Simulation summary

r²SCAN gives Zn_Bi in Aurivillius-phase strontium bismuth tantalate (space group Cmc21) a nearest-neighbour Zn–O distance, charge state +3 of 1.92 Å, an off-centre displacement of the Zn atom at charge +3 of 1.42 Å, a nearest-neighbour Zn–O distance, charge state +2 of 1.93 Å, an off-centre displacement of the Zn atom at charge +2 of 0.60 Å, a nearest-neighbour Zn–O distance, charge state -1 of 1.94 Å and an off-centre displacement of the Zn atom at charge -1 of 0.96 Å.